Simulation summary

When SnHf3O8 (Immm) is calculated with MACE-MPA-0 (machine-learned potential), the ΔE_f is -3.22 eV atom⁻¹.

We ran rSCAN on Na3SbTe4 (Pm-3m) (remark: doubtful: it includes the strain energy of another functional's geometry) and found that its ΔE_f is -0.26 eV atom⁻¹.

When Mg3S2Se (P31m) is calculated with LDA (remark: doubtful: it includes the strain energy of another functional's geometry), the ΔE_f is -1.35 eV atom⁻¹.

When Pb2ZrTiO6 (lead zirconate titanate 50/50) (I4mm) is calculated with GGA-PBE (remark: doubtful: it includes the strain energy of another functional's geometry), the ΔE_f is -2.37 eV atom⁻¹.